{"formula": "XeF2/GaN(0001) with NH2 and NH3 on the top-layer Ga atoms in a 3:1 ratio", "case": "coverage 0.95 per nm², reacted: split into Xe (unbound) and 2 × F (unbound), 2 Xe-F bonds opened", "xc": "r²SCAN+rVV10", "remark": "not checked against measurements; the slab has an unscreened polarization field; other products may be lower", "energy change on reactive adsorption of the gas-phase molecule (negative if exothermic) [eV]": -3.26}
{"formula": "cubic Ni3Si", "sg": "No. 221", "case": "Os in solid solution, chemical-potential range limited by precipitation of the pure elements or by vacancies forming spontaneously, without other compounds as competing phases", "xc": "RPBE on r²SCAN geometries", "remark": "the same calculation in r2SCAN missed its lab check", "equilibrium Ea for Ni-vacancy-assisted diffusion from the ground-state site, Ni-rich [eV]": 2.52, "equilibrium activation energy Q for diffusion via Ni vacancies in the Si-rich limit, measured from its lowest-energy site [eV]": 1.95}
{"formula": "gaseous Zr(NHMe)(NMe2)3", "case": "name: tris(dimethylamido)(methylamido)zirconium", "xc": "binary-encounter-Bethe (BEB) theory on G0W0 levels//ωB97X-D3(BJ)", "remark": "not checked against measurements", "total cross section for ionization by electron impact at 8 eV [Å²]": 0.0681, "total cross section for ionization by electron impact at 10 eV [Å²]": 1.43, "total cross section for ionization by electron impact at 12 eV [Å²]": 3.28, "total cross section for ionization by electron impact at 15 eV [Å²]": 7.04, "total cross section for ionization by electron impact at 20 eV [Å²]": 15.4, "total cross section for ionization by electron impact at 30 eV [Å²]": 27.1}
{"formula": "bare (110)-oriented RuO2 surface", "case": "ordered monolayer of the carboxylic acid C19H38O2 (R-COOH → RCOO* + H*, R = octadecyl, H* on a surface anion), molecular coverage 5.1 nm⁻², 2 per periodic cell", "xc": "rev-vdW-DF2", "remark": "this kind of calculation missed its lab check; r2SCAN+rVV10's magnetism here may be an artefact; such changes were mostly too negative; not every molecule is bonded to the surface; protons moved, so the layer isn't quite the equation's product; without spin, though the layer may be magnetic", "ΔΦ [eV]": -1.20}